Computed values

When C6H5Cu2N5 (space group P21/c) is calculated with r²SCAN+rVV10, the energy offset between the first and second valence bands is 0.00 eV.

When CuHf2LaN4 (space group Cmcm) is calculated with r2SCAN, the energy offset between the first and second valence bands is 0.02 eV.

We ran r²SCAN+rVV10 on C6H6ClN (space group P21/c) and found that its energy offset between the first and second valence bands is 0.00 eV.

We ran r2SCAN on cotunnite-type CaH2 (space group Pnma) and found that its energy offset between the first and second valence bands is 0.06 eV.

We ran r2SCAN on CsHoO8W2 (space group P-3m1) and found that its energy offset between the first and second valence bands is 0.00 eV.

When AlCoRuTi (space group F-43m) is calculated with r2SCAN, the energy offset between the first and second valence bands is 0.00 eV.

When MgRb2S4Ti (space group I-4) is calculated with r²SCAN+rVV10, the energy offset between the first and second valence bands is 0.00 eV.

We ran r2SCAN on alpha-BaZr(PO4)2 (space group C2/m) and found that its energy offset between the first and second valence bands is 0.01 eV.